Ag2F (space group P-3m1), (10-10) surface, 7.5 Å film | GGA-PBE | DOS near E_F (about ±0.2 eV): 0.149 states/eV per atom
As (space group Cmce), sheet, 2 layers | rSCAN | conduction band minimum below the vacuum level: 4.18 eV
ordered KCl0.6Br0.4 (space group C2/m, no. 12) | PET-MAD-S 1.6 (machine-learned potential) | cell volume per atom: 33.0 Å³/atom
SnNbVS6 (space group Cm) | PBE+D3(BJ) | DOS near E_F (about ±0.2 eV): 0.423 states/eV per atom | electron spin polarization in an energy window around E_F: 16.71 % | maximum atom-resolved spin moment: 0.732 μ_B
NbMoRu6 (space group P4/mmm, no. 123), V_Nb^{0} defect, +2% biaxial (001) strain, 32-atom supercell, elemental reference states | DFT-LDA (remark: doubtful: it includes the strain energy of another functional's geometry) | E_form: 5.28 eV
CoPd (space group P3m1, no. 156), Fe_Co defect (site 1 of 4), dopant: Fe, 6.25% | GGA-PBEsol | unit-cell parameter a: 2.646 Å | length of lattice vector c: 16.80 Å | average nearest-neighbor distance at the 12-coordinate dopant site: 2.627 Å | relative change in mean atomic volume: 0.178 %
CdHgSSe(11-20) slab (space group R3m, no. 160), film thickness 8.6 Å | PBE+D3 | valence band maximum below the vacuum level: 5.69 eV
ZnCd4S4Te (space group I-4m2) | PET-OMat-S (machine-learned potential) | cell volume per atom: 26.7 Å³/atom